HF2⁻-mediated Ga–O bond scission in the Ga2O3 model cluster Ga(OH)2(H2O)-OGa(OH)2(H2O) in water, pathway with the entering group first bound to the metal, at 1 M etchant with 3 more explicit waters by ωB97M-V/C-PCM//B3LYP-D4 (remark: this method missed its lab check; the change with temperature is unreliable; the metal has fewer neighbors than in many solids, so may react far more easily than its film; the metal may hold too few waters; ωB97M-V's barriers on metals are below measured ones; forms with a further bridge, which can be much lower, were left out) → lg(k/s⁻¹) per bond from Eyring theory at 80 °C and c(etchant) = 1 mol/L 9.9
O vacancy near the nitrided SiO2/4H-SiC interface (polar faces), 2.1 Å into the amorphous SiO2 from interface 1, the Si face, (0001), of 4H-SiC against nitrided SiO2, total charge 0, reaction: Si-Si + H2O → Si-OH + H-Si by HISS (remark: one path at one site in one model; not checked against measurements) → initial-state energy, E_IS, with the lone neutral site and H2O in the gas phase as the energy zero -0.36 eV, energy of the transition state with respect to the neutral site plus free H2O 0.48 eV, energy of the final state with respect to the neutral site plus free H2O -2.45 eV
HfN (hafnium nitride) [Fm-3m, No. 225], freestanding 2.99-nm-thick (111)-oriented thin film, 23-layer slab, Hf-terminated on both sides by r²SCAN (remark: this method missed its lab check on elements' work functions) → electron work function 4.61 eV
hafnon (hafnium silicate), Va_O–Si_Hf, charge 0, atom: O with 2 Si at 1.67 to 1.71 Å and 1 Hf at 2.19 Å, 1.7 Å from the defect by r²SCAN → ground-state Bader charge of O -1.59 e, defect-induced change in the Bader charge on oxygen -0.11 e
aqueous oxidation of the Si-H bond of Si(OH)-H on an edge of a ten-atom cage cut from silicon and capped with H, as on a (100) face (a cluster model of silicon) by H2O2 with F⁻, nonconcerted oxidation, 3 additional explicit H₂O, 1 M preformed etchant complex by ωB97M-V/SMD//B3LYP-D4 (remark: this method missed its lab check) → gas-phase electronic contribution to the activation free energy at 25 °C -51.6 kJ/mol, implicit solvation term in ΔG‡ (25 °C) 95.8 kJ/mol, contribution of the zero-point energy change to the free energy of activation at 25 °C -4.8 kJ/mol, thermal enthalpy component of the free energy barrier at 25 °C 1.2 kJ/mol, entropy correction (-TΔS) to the Gibbs activation energy at 25 °C 52.8 kJ/mol
the reaction CH3CNCH3* → CH3CNCH2* + H* on Ni/Si-terminated NiSi(010) (axes b < a < c) by r2SCAN+rVV10//rev-vdW-DF2 (remark: the same calculation in rev-vdW-DF2 missed its lab check) → activation barrier relative to the adsorbed reactant 0.86 eV
one scandium atom on an unsupported 1H-WS2 monolayer with two neighbouring sulfur vacancies on the upper side, in its adsorbed configuration, reached from the upper face by r2SCAN+rVV10 (remark: this method missed its lab check) → h above the central plane of the sheet 2.14 Å
clean Y2O3(111) surface of the bixbyite phase, reaction Y* + 3 CF3COOH(g) → Y vacancy holding 3 H + Y(CF3COO)3(g) at a top Y atom (originally bonded to 5 O), surface unit cell of 1.94 nm² by HSE06-D3(BJ)//r2SCAN+rVV10 (remark: r2SCAN+rVV10 missed its lab check on which materials etch) → overall reaction energy per removed atom -0.80 eV
ZrF4 (β polymorph), (100) surface, ligand transfer F* + SiCl4 → Cl* + SiFCl3, which hands Cl to a top Zr atom (originally bonded to 6 F; already with 2 Cl in place of as many F), surface unit cell of 1.54 nm² by rev-vdW-DF2//r2SCAN+rVV10 (remark: r2SCAN+rVV10 missed its lab check on barriers) → ΔE‡ relative to the adsorbed state 1.54 eV, energy of the TS referenced to the separated reactants 1.13 eV, activation energy of the reverse reaction, measured from the adsorbed products 0.72 eV
amorphous In-Zn oxide (In:Zn = 1:2), Zn atom (bonded to 4 O; to 5 O without the defect; 2.35 Å from the defect) at interstitial H (charge +1; as a hydroxyl; nearest metals Zn at 2.3 Å, In at 2.5 Å, In at 2.6 Å, In at 2.8 Å and In at 2.9 Å) by r²SCAN (remark: not checked against measurements; a learned potential made the glass; without the cell's charged background, about 0.2 eV higher per unit of positive charge; with the core hole its sign may differ) → initial-state Zn 1s core-level shift (CLS) from the mean Zn binding energy in the defect-free film -0.13 eV, Zn 1s binding energy shift without final-state effects, relative to the same atom in the absence of the defect 0.12 eV
Mo at the coincidence-site interface formed by joining Cu(111) to Ru(0001), areal solute density 1/0.72 nm⁻², commensurate 13:12 surface cells, θ = 16.1°, ε(Ru) = -2.7%, -2.7% by r²SCAN (remark: not checked against measurements; an idealized interface, with no sites tried inside the Ru; the conductor would break within itself first) → energy of segregation to the free ruthenium fracture surface from substitutional solution in bulk copper (negative when exothermic) -0.70 eV
wurtzite aluminum nitride, Va_N–B_Al, overall spin moment 1 μB when the defect charge is -2, 0 μB when it is -3, metastable arrangement when it is -2 by HSE (remark: it has rearranged away from the named sites; one charge is never the lowest (negative U); the same atoms are lower as another defect) → (-2/-3) thermodynamic transition level above the valence band edge 4.96 eV, (-2/-3) thermodynamic transition level below the conduction band edge 0.63 eV
substitutional Na on the Ru site in amorphous Ru50Zr50, avg. over sites by PBEsol on r2SCAN geometries (remark: not checked against measurements; a learned potential made the glass; sites were chosen for an easy hop of the host's atom) → binding energy to a neighboring Ru vacancy (positive = attractive) 0.31 eV
GaAl3P4 [P-43m], Ru on Al's site, an ordered alloy by r2SCAN with HSE06 band edges (remark: a charge may not be stable) → lowest stable net charge -2 e
amorphous In-Ga oxide (In:Ga = 1:1), metal atom (of those within 4 Å) whose 1s level changes most at an O vacancy (charge +2) by r²SCAN (remark: such values missed their lab check, which had only other elements; a learned potential made the glass; some sites aren't minima in HSE06; some sites include a lasting rearrangement of the glass) → unsigned ¹¹⁵In QCC (C_Q), avg. of 27 In sites 243 MHz, min abs(C_Q) for ¹¹⁵In over 27 sites where that atom is In 99 MHz, maximum magnitude of the ¹¹⁵In quadrupolar coupling constant C_Q over 27 In sites 394 MHz, site-to-site variation in the absolute ¹¹⁵In quadrupole coupling constant C_Q (1σ, 27 indium sites) 70 MHz, average magnitude of C_Q = e²qQ/h for ¹¹⁵In over the 4 sites with In–O coordination number 4 287 MHz, average magnitude of C_Q = e²qQ/h for ¹¹⁵In over the 16 sites with In–O coordination number 5 231 MHz
an extra La atom in amorphous Na2Si2O5, charge +3, mean over cells' lowest sites by r²SCAN (remark: this method missed its lab check; a learned potential made the glass) → separation of the lanthanum atom from its closest neighbor 2.37 Å
OH-terminated m-HfO2(-111) (terminal OH: 2.3 nm⁻², bridging OH: 2.3 nm⁻²), Cl atom (bonded to Hf, and to Hf of the surface) of intact adsorbed HfCp2Cl2, adsorbed at a surface density of 0.76 × 10¹⁴ per cm² by PBEsol ΔSCF on r2SCAN+rVV10 geometries (remark: its lab check passed, but had no case like this) → Cl 2p3/2 binding energy (referenced to the vacuum level of the adsorbate-free surface, calibrated to one measured line) 203.47 eV
corundum (alumina), F_O–F_O, charge -1, spin 1/2, about C1 symmetry, nucleus: F with 2 Al at 1.89 to 1.93 Å and 1 F at 2.06 Å, part of the defect, 1.89 Å from the atom with the most spin by HSE (remark: this charge is never the stable one; in a test radical the isotropic part was over 25% off the all-electron value) → a_iso(¹⁹F) 72.3 MHz, anisotropic ¹⁹F hyperfine constant b (A∥ = a + 2b) 47.4 MHz
TiN(001)/a-ZrO2/TiN(001) stack with 5.2 extra O atoms per nm², O atom (bonded to 3 Zr at 2.07 to 2.23 Å; 0.6 Å from the defect's centre; 4.5 Å into the amorphous ZrO2 from the electrode's outer plane) at an O vacancy (3.9 Å into the amorphous ZrO2 from the electrode's outer plane) in a stack by PBEsol ΔSCF on r2SCAN geometries (remark: atoms' shifts narrowly missed their lab check; one small model of the interface; includes a wider rearrangement of the stack; atoms move off their sites; the defect has rebonded away from its first site; the shift's zero is unsure by a few tenths of an eV) → E_B(O 1s) − ⟨E_B⟩(O 1s in defect-free amorphous ZrO2, 3–5.5 Å from the metal) 0.30 eV, frozen-orbital (initial-state) contribution to the O 1s BE shift relative to the mean line of defect-free amorphous ZrO2 at 3–5.5 Å from the metal 0.27 eV, O 1s ΔBE, final-state part (ref. mean line 3–5.5 Å from the metal in defect-free a-ZrO2) 0.03 eV
gaseous Ni(allyl)(hfac), name: (allyl)(hexafluoroacetylacetonato)nickel by binary-encounter-Bethe (BEB) theory on Hartree-Fock orbitals with an ωB97M-V threshold (remark: not checked against measurements; its ionization threshold is unsure) → Maxwellian-averaged ionization rate coefficient at an electron temperature of 2 eV 3.8e-16 m³/s, Maxwellian-averaged ionization rate coefficient at an electron temperature of 3 eV 2.8e-15 m³/s, Maxwellian-averaged ionization rate coefficient at an electron temperature of 5 eV 1.9e-14 m³/s, Maxwellian-averaged ionization rate coefficient at an electron temperature of 10 eV 1.2e-13 m³/s
reaction Si2H6* → SiH3SiH2* + H* on Si-terminated tetragonal MoSi2(112) precovered with 3.6 (Cp) per nm², 1.65 nm² surface supercell by optB88-vdW//rev-vdW-DF2 (remark: the same calculation in rev-vdW-DF2 missed its lab check on clean surfaces' barriers; the layer rearranges into a higher form than its reference, and a lower one may exist; the search may have missed a lower arrangement of the layer; the clean surface's cell may differ in width; it binds differently on the clean surface) → difference in gas-referenced transition-state energy between the covered and clean surfaces (covered − clean) 0.70 eV
Mo(110), with half a layer of O in threefold hollows (2×1), Cl atom (bonded to 3 Mo of the surface) of reacted ClF3 (split into Cl (on Mo) and 3 × F (on Mo)), coverage 0.89 per nm² by r2SCAN on r2SCAN+rVV10 geometries (remark: other products may be lower) → Bader charge on Cl in the ground state -0.49 e, Bader charge of Cl with the core hole (hole charge included) 0.00 e, screening electrons gained by the adsorbate with the core hole (Bader count, which overstates charge transfer) 0.55
amorphous SiO2 surface with 1.4 free OH/nm², etch step (*O)SiF3 + HF(g) + HF(g) → *OH + HF(g) + SiF4(g) (HF breaking the last Si-O back bond, with a second HF as the proton's relay; once the site has reacted with 2 HF), at the Si atom initially coordinated to three F at 1.56, 1.57 and 1.58 Å and one O at 1.59 Å, breaking the 1.59 Å bond, 1.45 nm² supercell by r2SCAN+rVV10 (remark: this method missed its lab check on barriers; a lower path may exist; one patch of a glass that a learned potential made; one site of one small amorphous model; the barrier may be largely the molecule's release from another site; the surface is metastable, as it has a lower form) → intrinsic activation barrier (referenced to the adsorbed reactants) 1.37 eV, ΔE‡ measured from the separated reactants -0.02 eV, activation energy of the reverse reaction starting from the adsorbed products 1.07 eV
α-In2Se3-type monolayer of Ga2SSe2 (Se-Ga-S-Ga-Se from the bottom), octahedrally coordinated cations with a centred middle anion (AbCaB), lattice of the polar phase by r²SCAN (remark: not checked against measurements) → total energy minus that of the polar structure 667.04 meV per 5-atom cell
amorphous mixed oxide of indium, gallium and zinc in the atomic proportions 3:2:1, Ga atom (bonded to 4 O; 3.99 Å from the defect) at an O vacancy (charge 0; the missing O was bonded to 2 In, 1 Ga and 1 Zn; nearest metals In at 1.7 Å, Ga at 1.8 Å, Zn at 2.2 Å, In at 2.4 Å and In at 3.4 Å) by r²SCAN (remark: such values missed their lab check; a learned potential made the glass) → ⁷¹Ga C_Q 11.2 MHz, electric field gradient asymmetry parameter 0.55
bulk AlN (P63mc) in which tin occupies 2.78% of the aluminum positions (impurity density 1.3×10²¹ cm⁻³), regularly spaced neutral dopants, constrained to the pristine r2SCAN cell, no SO coupling by LAK on r2SCAN geometries (remark: not checked against measurements) → calculated mean energy of the minority-spin Sn s level in the gap (above the valence band edge) 4.99 eV, calculated bottom of the minority-spin Sn s level in the gap (above the valence band edge) 4.79 eV, calculated top of the minority-spin Sn s level in the gap (above the valence band edge) 5.10 eV, filling of the minority-spin Sn s level in the gap 0.0 %, share on Sn of the minority-spin Sn s level in the gap 32 %
bare wurtzite ZnO(10-10), etch step (*Br)2(*O)2(*OH)Zn → the surface without it + ZnBr2(g) (ZnBr2 leaving; once the site has reacted with 2 HBr), 1.34 nm² cell by HSE06-D3(BJ)//r2SCAN+rVV10 (remark: not checked against measurements) → ΔE to the separated products 3.21 eV, energy of the desorbed gaseous product relative to its adsorbed state 3.05 eV
germanium (100)-(2×1) surface passivated with one OH and one H per dimer, OH groups in a line on one side of the dimer row, reaction O-H* + Ti(NMe2)4 → O-Ti(NMe2)3* + HNMe2 (first ligand exchange), surface cell area 1.28 nm² by transition-state theory on HSE06-D3(BJ)//r2SCAN+rVV10 (remark: r2SCAN+rVV10 missed its lab check on barriers; a lower path may exist) → log10 of the rate constant in s⁻¹ from the adsorbed state at 100 °C 11.7, log10 of the rate constant in s⁻¹ from the adsorbed state at 200 °C 11.9, log10 of the rate constant in s⁻¹ from the adsorbed state at 300 °C 12.0, log10 of the rate constant in s⁻¹ from the adsorbed state at 400 °C 12.1
beta-Ga2O3 [C2/m], Ca on Ga's site next to Hf on Ga's site, charge +1, spin 1/2, on the Ga site with 6 O at a mean 2.00 Å and the Ga site with 6 O at a mean 2.00 Å, about C1 symmetry, nucleus: Ga with 6 O at 1.93 to 2.07 Å, 2.07 Å from the atom with the most spin by HSE (remark: the isotropic part lacks core polarization) → Fermi contact term for ⁶⁹Ga -43.9 MHz, ⁶⁹Ga anisotropic hyperfine parameter b (A∥ = a + 2b) -0.61 MHz
Rh(100) surface carrying 13.9 adsorbed chlorine atoms per nm², with no termination before adsorption, surface unit cell of 1.15 nm² by r2SCAN+rVV10 (remark: a rebuilt layer, which a real surface needn't reach; from a provisional projection; its electronic state is in doubt; r2SCAN+rVV10's magnetism here may be an artefact) → initial mean ICOHP of intact Rh–Rh backbonds, surface Rh later bonded to 2 added Cl -1.32 eV, mean ICOHP of remaining rhodium–rhodium back bonds after the modification at surface Rh attached to 2 added Cl -1.21 eV
reaction Al(CH3)* → Al* + CH3* on Al-terminated Al3Ti(110) precovered with 5.7 Al(CH3) per nm², 1.4 nm² surface supercell by optB88-vdW//rev-vdW-DF2 (remark: the same calculation in rev-vdW-DF2 missed its lab check on clean surfaces' barriers; the layer rearranges into a lower form than its reference; the layer has a lower arrangement that the search missed; the barrier may be too high, as the path starts above the reactants' lowest state; the saddle has no imaginary mode on a rigid slab; the search may have missed a lower arrangement of the layer) → reverse activation barrier from the separately adsorbed products 0.67 eV
bulkward diffusion of H at Co(0001) (ferromagnetic), deeper penetration, 0–2.15 Å → 2.15–4.3 Å, of the weakest-bound H from a 10.5 nm⁻² layer (5 per cell), most stable site to most stable site, other adatoms kept on the surface, no tunneling correction by BEEF-vdW + harmonic transition-state theory on rescaled rev-vdW-DF2 geometries and vibrations (remark: not checked against measurements) → common logarithm of the first-order rate constant (s⁻¹) at 200 °C 6.5, common logarithm of the first-order rate constant (s⁻¹) at 300 °C 7.6, common logarithm of the first-order rate constant (s⁻¹) at 400 °C 8.5